Simulation summary

1. single adatom of Mo at a step of type A (square microfacet) on Re(0001): transition-state theory on PBEsol with r2SCAN+rVV10's prefactor (remark: the same calculation in r2SCAN+rVV10 missed its lab check on barriers) per-path rate constant for interlayer hopping down the step at 25 °C 1e-07 s⁻¹, per-path rate constant for interlayer hopping down the step at 100 °C 0.00088 s⁻¹, per-path rate constant for interlayer hopping down the step at 250 °C 26 s⁻¹, per-path rate constant for interlayer hopping down the step at 400 °C 8000 s⁻¹
2. single Ag adatom at a close-packed step of fcc Co(100): transition-state theory on r2SCAN+rVV10 with RPBE's prefactor (remark: this method missed its lab check on barriers) per-path rate constant for interlayer hopping down the step at 25 °C 1900 s⁻¹, per-path rate constant for interlayer hopping down the step at 100 °C 120000 s⁻¹, per-path rate constant for interlayer hopping down the step at 250 °C 1.4e+07 s⁻¹, per-path rate constant for interlayer hopping down the step at 400 °C 1.9e+08 s⁻¹
3. adsorbed W monomer at a type-B step (triangular microfacet) on Cu(111): transition-state theory on RPBE with r2SCAN+rVV10's prefactor (remark: the same calculation in r2SCAN+rVV10 missed its lab check on barriers; the adatom is metastable, as it's lower once it enters or rearranges the surface; functionals disagree on its spin) per-path rate constant for interlayer hopping down the step at 25 °C 4.4 s⁻¹, per-path rate constant for interlayer hopping down the step at 100 °C 920 s⁻¹, per-path rate constant for interlayer hopping down the step at 250 °C 400000 s⁻¹, per-path rate constant for interlayer hopping down the step at 400 °C 1.2e+07 s⁻¹
4. single adatom of Nb at a step of type A (square microfacet) on Pt(111): transition-state theory on RPBE with PBEsol's prefactor (remark: the same calculation in r2SCAN+rVV10 missed its lab check on barriers; the adatom is metastable, as it's lower once it enters or rearranges the surface) per-path rate constant for interlayer hopping down the step at 25 °C 1.9e-08 s⁻¹, per-path rate constant for interlayer hopping down the step at 100 °C 0.00023 s⁻¹, per-path rate constant for interlayer hopping down the step at 250 °C 10 s⁻¹, per-path rate constant for interlayer hopping down the step at 400 °C 3900 s⁻¹